Calculated properties

Sc3InS6 (space group R3)
functional: HSE
bandgap calculated with the HSE06 hybrid functional: 2.40 eV